Calculated properties

Compound	Space group	System	Functional	Remark	Result	experiment
W2ReO9	P-3m1	-	DFT-r2SCAN	-	density of states N(E) averaged over approximately EF ± 0.4 eV 0.141 states/eV per atom	-
Fe	I4/mmm, tetragonal	(001) biaxial strain, ε∥ = +2.4%, ε⊥ = 0	DFT-r2SCAN	-	density of states N(E) averaged over approximately EF ± 0.4 eV 1.163 states/eV per atom; maximum local spin moment 2.576 μ_B; strain energy 13.23 meV/atom; average in-plane stress (tensile positive) 7.126 GPa	unstrained Fe (γ (fcc), Fm-3m): ordered moment 0.7 μB (for Fe, approximate, metastable γ-Fe at low temperature)
Ge2Si5C5	Cm, monoclinic	-	DFT-PBE	-	density of states N(E) averaged over approximately EF ± 0.4 eV 0.289 states/eV per atom	-
Fe2PtMn9	P4/mmm, tetragonal	+3% axial strain along [100] at fixed cross-section	DFT (LDA)	-	density of states N(E) averaged over approximately EF ± 0.4 eV 1.462 states/eV per atom; strain energy 13.54 meV/atom; axial stress under uniaxial loading (tensile positive) 13.23 GPa	-
IrNi7Si8	Cm	-	DFT-PBE	-	density of states N(E) averaged over approximately EF ± 0.4 eV 0.267 states/eV per atom	-
Ti3C2Ge	P63/mmc	+0.75% biaxial strain in the (0001) plane	DFT-PBEsol	-	density of states N(E) averaged over approximately EF ± 0.4 eV 0.306 states/eV per atom; strain energy 1.724 meV/atom; average in-plane stress (tensile positive) 3.087 GPa	-
MoS2	P21/m, monoclinic	-	DFT (LDA)	-	density of states N(E) averaged over approximately EF ± 0.4 eV 0.334 states/eV per atom	-
V5B2Si	I4/mcm	+2% uniaxial strain along [001], other dimensions held	DFT-PBEsol	-	density of states N(E) averaged over approximately EF ± 0.4 eV 0.478 states/eV per atom; strain energy 5.518 meV/atom; axial stress under uniaxial loading (tensile positive) 8.032 GPa	-
AuPdSn2	P-31m	-	WC	doubtful	density of states N(E) averaged over approximately EF ± 0.4 eV 0.365 states/eV per atom	-
ZrTi2MoSi8	C222, orthorhombic	-3.6% [001] uniaxial strain	PW91	-	density of states N(E) averaged over approximately EF ± 0.4 eV 0.361 states/eV per atom	-
VSnS4	P2/m, monoclinic	ε_biax = +0.75% in the (100) plane	PBE+D3(BJ)	not the ground state	density of states N(E) averaged over approximately EF ± 0.4 eV 0.522 states/eV per atom; maximum local spin moment 0.806 μ_B; strain energy 1.090 meV/atom; average in-plane stress (tensile positive) 1.097 GPa	-
FeYAsS	P4/nmm	spins ferromagnetic	PW91	-	density of states N(E) averaged over approximately EF ± 0.4 eV 0.597 states/eV per atom; spin polarization near the Fermi level -52.96 %; maximum local spin moment 1.812 μ_B	-